Calculated properties

the study of a defect (r2SCAN+rVV10, against HSE06's band edges) run on InGa2Te3 [C2/m], Cd on In's site finished: defect's formation energy in mid-gap, under the growth that favours it = 0.43 eV
the study of a defect (r2SCAN, against HSE06's band edges) run on kesterite-type Cu₂SiTe₄Zn, hydrogen interstitial finished: defect's formation energy in mid-gap, under the growth that favours it = 1.61 eV
the study of a defect (r2SCAN+rVV10, against HSE06's band edges) run on chalcopyrite copper aluminum disulfide, hydrogen interstitial finished: defect's formation energy in mid-gap, under the growth that favours it = 1.80 eV, formation energy of interstitial H⁺ at the valence-band top = 0.85 eV
the study of a defect (r2SCAN+rVV10, against HSE06's band edges) run on tetragonal Ge₂OSe₆Sr₂Zn [P4̄2₁m], arsenic dopant on a selenium site finished: defect's formation energy in mid-gap, under the growth that favours it = 1.56 eV
the study of a defect (r2SCAN+rVV10, against HSE06's band edges) run on Se2S [C2], interstitial H finished: defect's formation energy in mid-gap, under the growth that favours it = 1.36 eV
the study of a defect (r2SCAN+rVV10, against HSE06's band edges, with one trapped carrier's self-interaction removed) run on trigonal Bi₂Cd₃I₁₂ [P3̄1m], tin dopant on a bismuth site finished: defect's formation energy in mid-gap, under the growth that favours it = 0.50 eV
the study of a defect (r2SCAN, against HSE06's band edges) run on HfGeO4 [I41/a], interstitial Mg finished: defect's formation energy in mid-gap, under the growth that favours it = 3.43 eV, interstitial's formation energy in mid-gap, from its element = 0.00 eV
the study of a defect (r2SCAN, against HSE06's band edges) run on tetragonal Ba₂HfO₄ [I4/mmm], hydrogen interstitial finished: defect's formation energy in mid-gap, under the growth that favours it = 0.82 eV
the study of a defect (r2SCAN, against HSE06's band edges) run on stannite-type CdCu₂SiTe₄, hydrogen interstitial finished: defect's formation energy in mid-gap, under the growth that favours it = 1.65 eV
the study of a defect (r2SCAN+rVV10, against HSE06's band edges) run on monoclinic ordered BSe₀.₅S₀.₅ [Cm], hydrogen interstitial finished: defect's formation energy in mid-gap, under the growth that favours it = 2.64 eV
the study of a defect (r2SCAN, against HSE06's band edges, with one trapped carrier's self-interaction removed) run on Ba2Sr2CdSc2HfO8Te2 [I-4m2], N on O's site finished: defect's formation energy in mid-gap, under the growth that favours it = 1.98 eV
the study of a defect (r2SCAN+rVV10, against HSE06's band edges) run on tetragonal As₄Be₂GeSi [I4̄], hydrogen interstitial finished: defect's formation energy in mid-gap, under the growth that favours it = 2.07 eV
the study of a defect (r2SCAN+rVV10, against HSE06's band edges) run on tetragonal Ga₄GeSb₂Se [I4̄2m], zinc dopant on a gallium site finished: defect's formation energy in mid-gap, under the growth that favours it = 0.68 eV
the study of a defect (r2SCAN, against HSE06's band edges, with one trapped carrier's self-interaction removed) run on orthorhombic Al₂O₇Si₂ [Aea2], fluorine dopant on an oxygen site finished: defect's formation energy in mid-gap, under the growth that favours it = 0.45 eV
the study of a defect (r2SCAN, against HSE06's band edges, with one trapped carrier's self-interaction removed) run on monoclinic BeN₄SiSnZn [Pc], lithium dopant on a beryllium site finished: defect's formation energy in mid-gap, under the growth that favours it = 1.32 eV
the study of a defect (r2SCAN, against HSE06's band edges) run on tetragonal Ca₂Ge₇O₁₆ [P4̄b2], ruthenium interstitial finished: defect's formation energy in mid-gap, under the growth that favours it = 2.48 eV, mid-gap cost of interstitial Ru from its element = 2.48 eV
the study of a defect (r2SCAN, against HSE06's band edges) run on cubic CaO₄Y₂ [Fd3̄m], copper interstitial finished: defect's formation energy in mid-gap, under the growth that favours it = 2.56 eV, mid-gap cost of interstitial Cu from its element = 2.56 eV
the study of a defect (r2SCAN, against HSE06's band edges) run on monoclinic Al₂S₅Zn₂ [P2₁], phosphorus dopant on a sulfur site finished: defect's formation energy in mid-gap, under the growth that favours it = 1.11 eV
the study of a defect (r2SCAN+rVV10, against HSE06's band edges) run on orthorhombic K₂PdTe₂ [Immm], hydrogen interstitial finished: defect's formation energy in mid-gap, under the growth that favours it = 1.73 eV
the study of a defect (r2SCAN+rVV10, against HSE06's band edges) run on Cs4Te3Se [P2/m], Cs vacancy finished: defect's formation energy in mid-gap, under the growth that favours it = 0.49 eV
the study of a defect (r2SCAN, against HSE06's band edges) run on hexagonal BaO₉Si₄ [P6̄c2], hydrogen interstitial finished: defect's formation energy in mid-gap, under the growth that favours it = 1.53 eV
the study of a defect (r2SCAN, against HSE06's band edges) run on chalcopyrite magnesium germanium phosphide, hydrogen interstitial finished: defect's formation energy in mid-gap, under the growth that favours it = 1.50 eV
the study of a defect (r2SCAN, against HSE06's band edges) run on monoclinic Ag₂Ba₅F₅Li₃Te₅ [P2/c], oxygen dopant on a fluorine site finished: defect's formation energy in mid-gap, under the growth that favours it = -0.38 eV
the study of a defect (r2SCAN+rVV10, against HSE06's band edges) run on tetragonal Be₄CdTe₅ [I4̄m2], hydrogen interstitial finished: defect's formation energy in mid-gap, under the growth that favours it = 1.59 eV
the study of a defect (r2SCAN+rVV10, against HSE06's band edges) run on C8H [P-3m1], B on C's site finished: defect's formation energy in mid-gap, under the growth that favours it = -0.09 eV
the study of a defect (r2SCAN+rVV10, against HSE06's band edges) run on monoclinic AgCaKO₄Sn [P2₁/c], palladium dopant on a silver site finished: defect's formation energy in mid-gap, under the growth that favours it = 1.83 eV
the study of a defect (r2SCAN, against HSE06's band edges) run on orthorhombic Al₄As₄Ga₃P₂Sb [Imm2], hydrogen interstitial finished: defect's formation energy in mid-gap, under the growth that favours it = 1.41 eV
the study of a defect (r2SCAN, against HSE06's band edges) run on monoclinic Cu₂ZnSiS₄ (copper zinc silicon sulfide) [Pc], hydrogen interstitial finished: defect's formation energy in mid-gap, under the growth that favours it = 1.86 eV
the study of a defect (r2SCAN, against HSE06's band edges) run on chalcopyrite As₂BeGe, gallium dopant on a germanium site finished: defect's formation energy in mid-gap, under the growth that favours it = -0.19 eV
the study of a defect (r2SCAN, against HSE06's band edges) run on monoclinic Be₇HgPo₄Te₄ [C2], hydrogen interstitial finished: defect's formation energy in mid-gap, under the growth that favours it = 1.21 eV
the study of a defect (r2SCAN, against HSE06's band edges) run on BaPbTe2 [R-3m], K on Ba's site finished: defect's formation energy in mid-gap, under the growth that favours it = -0.37 eV
the study of a defect (r2SCAN+rVV10, against HSE06's band edges) run on orthorhombic Be₄PoTe₃ [Pmn2₁], hydrogen interstitial finished: defect's formation energy in mid-gap, under the growth that favours it = 1.34 eV